Computed values

At the r²SCAN-D4//ωB97X-D3(BJ) level, the gas-phase ion-pair dissociation e⁻ + TiCl2Br2 → TiClBr2⁺ + Cl⁻ + e⁻ (remark: not checked against measurements) shows a thermochemical threshold energy at 0 K of 9.05 eV.
At the PBEsol on r²SCAN geometries level, an extra Ba atom in organosilicate glass (SiCOH) with one methyl group to each Si (mean over cells' lowest sites) (remark: not checked against measurements; the glass is a bond-switching model) shows a transition level above valence band (+2/0) of 3.21 eV.
At the r²SCAN+rVV10//rev-vdW-DF2 level, the reaction cyclo[CCH2CH2CHCHCH2CH2CH]* + O* → cyclo[CCH2CH2CHCCH2CH2CH]* + OH* on Ir(111) (remark: not checked against measurements) shows a reaction energy (each species adsorbed separately) of -0.27 eV.
According to ωB97M-V//r²SCAN+rVV10, the reaction O-H* + ZnCl2 → O-ZnCl* + HCl (first ligand exchange) on hydroxylated bixbyite In2O3(111) with 3.4 bridging OH/nm² (1.78 nm² supercell) (remark: not checked against measurements) has an adsorption energy before reaction (negative if bound) of -2.42 eV, a reaction energy (from the separated reactants to the separated products) of 0.00 eV, a reaction energy (from the separated reactants to the adsorbed products, before desorption) of -0.22 eV and a desorption energy of the gaseous product of 0.21 eV.
According to r²SCAN ΔSCF on r²SCAN+rVV10 geometries, a Ta atom (in Cl4Ta; bonded to 4 Cl, and to 2 O of the surface) of the adsorbed product of the step O-H* + TaCl5 → O-TaCl4* + HCl on hydroxylated monoclinic HfO2 (-111) facet with 2.3 terminal OH and 2.3 μ-OH groups per nm² (areal coverage of 0.76 per square nanometer) (remark: not checked against measurements; the product may have lower forms; less sure for a transition metal in a compound) has a core-level Ta 4f7/2 binding-energy shift (relative to Ta bonded to 5 Cl in gaseous TaCl5) of -2.30 eV, an initial-state part of the Ta 4f7/2 shift (relative to Ta bonded to 5 Cl in gaseous TaCl5) of -1.20 eV and a final-state (screening) part of the Ta 4f7/2 shift (relative to Ta bonded to 5 Cl in gaseous TaCl5) of -1.10 eV.
At the harmonic transition-state theory on RPBE//rev-vdW-DF2 level, PH3* → PH2* + H* on the Si-terminated NiSi2(111) surface shows a log10 of the forward rate constant in s⁻¹ (200 °C) of 9.3, a log10 of the forward rate constant in s⁻¹ (300 °C) of 9.8, a log10 of the forward rate constant in s⁻¹ (400 °C) of 10.1, a log10 of the backward rate constant in s⁻¹ (300 °C, per site at unit coverages) of 3.9 and a log10 of the reaction probability per collision from the gas (300 °C) of -6.5.
At the RPBE//rev-vdW-DF2 level, NO adsorbed on Si-terminated PtSi(011) (axes b < a < c) (remark: the same calculation in rev-vdW-DF2 missed its lab check on binding energies) shows a harmonic free energy of adsorption at 10 Pa (200 °C) of 0.41 eV, a harmonic free energy of adsorption at 10 Pa (300 °C) of 0.67 eV and a harmonic free energy of adsorption at 10 Pa (400 °C) of 0.92 eV.
According to PW6B95-D3(BJ)//ωB97X-D3(BJ), the post-reactive complex for NH3 + Si(OCH3)(OSiH3)3 → CH3OH + Si(NH2)(OSiH3)3 (gas phase) (singlet; second reactant: a molecular model of a methoxy group; surface modeled: silica) (remark: not checked against measurements) has an enthalpy at 298 K relative to the separated reactants of 17.4 kJ/mol.
According to optB88-vdW//rev-vdW-DF2, cyclo-C(CHCH)CCCHCH_ads at the Ru(10-15) surface (remark: the same calculation in rev-vdW-DF2 missed its lab check) has a formation energy (against CH4(g) and H2(g)) of 6.46 eV.
According to PBEsol on HSE06 geometries, B_{Si}–N_{Si} in Si (silicon) (charge -1, spin 1/2, about C3v symmetry, nucleus: Si with 4 Si at 2.35 to 2.36 Å, 8.13 Å from the atom with the most spin, mean of 3 alike) (remark: sensitive to the k-mesh; rough, as it's sensitive to the k-mesh; the isotropic part lacks core polarization) has an isotropic ²⁹Si hyperfine coupling a of -5.78 MHz and an axial ²⁹Si hyperfine coupling b (A∥ = a + 2b) of -0.39 MHz.
According to r²SCAN+rVV10//rev-vdW-DF2, cyclo[CCH(O)CHCHCHCH2]_ads → cyclo[CCH(O)CHCHCHCH]_ads + H_ads at the rhodium (211) surface (remark: the same calculation in rev-vdW-DF2 missed its lab check; the slab's lower magnetic state isn't used) has an activation barrier from the adsorbed reactant of 0.78 eV.
According to RPBE, Ti substituting for Ni at the Σ5 (310)[001] symmetric tilt grain boundary in NiAl with the CsCl structure (solute concentration at the boundary of 1 atom/0.78 nm²) (remark: not checked against measurements) has a Rice-Wang change in the work of separation per solute atom (negative if embrittling) (solute at its most stable site on either fracture surface) of 0.11 eV.
According to ωB97M-V//r²SCAN+rVV10, the reaction O-H* + Hf(MeCp)2Me(OMe) → O-Hf(MeCp)2Me* + MeOH (Hf(MeCp)2Me(OMe) = methoxo(methyl)bis(methylcyclopentadienyl)hafnium) at a full inhibitor layer of (dimethylamino)trimethylsilane (bound by SiMe3(NMe2) + H* → SiC3H9* + C2H7N; 2.8 per nm²), less one molecule per cell, on non-crystalline SiO2 with 4.1 surface OH groups per square nanometer (surface cell area 1.45 nm²) (remark: not checked against measurements; one patch of a glass that a learned potential made; the slab has a lower form) has a reaction energy (from the separated reactants to the adsorbed products) of -0.74 eV.
At the DD-RSH-CAM level, a Cu_{i} center in GaN (gallium(III) nitride) (remark: a lower state may be missing; this method missed its lab check) shows a highest stable charge of 2 e and a lowest stable charge of 0.00 e.
According to DFT (PBEsol), a large monolayer island on the (111) surface of Al3Sc (L12 structure, unreconstructed, Wulff shape at 0 K from the A step (close-packed, with a square microfacet), the B step (close-packed, with a triangular microfacet) and the open step along [11-2]) (remark: the same calculation in r2SCAN+rVV10 missed its lab check) has a ratio of the island's greatest width to its least of 1.15, a share of the island's perimeter (taken by the A step) of 66 %, a share of the island's perimeter (taken by the B step) of 34 % and a share of the island's perimeter (taken by the open step along [11-2]) of 0.0 %.
According to r²SCAN+rVV10, Pca2₁ Hf0.5Zr0.5O2 with 6.25% La on cation sites, compensated by vacancies on 1.56% of O sites (in-plane lattice fixed to the polar phase's (001) plane at 0% biaxial strain, most stable orientation of this phase, one Hf15Zr15La2O63 special quasirandom structure) has a volume per cation site of 34.17 Å³ and a mean in-plane stress (positive if tensile) of 0.0 GPa.